{"compound": "YPd3Si2", "space_group": "C2/m", "method": "r2SCAN", "resistivity × MFP, worst axis [×10⁻¹⁶ Ω m²]": 27.1}
{"compound": "Mo2Rh3Zn", "space_group": "P4/mmm", "method": "r2SCAN", "resistivity × MFP, worst axis [×10⁻¹⁶ Ω m²]": 9.70}
{"compound": "Mg4Ag4Ga3", "space_group": "C2/m", "method": "r2SCAN", "resistivity × MFP, worst axis [×10⁻¹⁶ Ω m²]": 23.9}
{"compound": "TiV2S6", "space_group": "C2/m", "method": "r2SCAN+rVV10", "resistivity × MFP, worst axis [×10⁻¹⁶ Ω m²]": 703, "spin polarization of the current [%]": 15}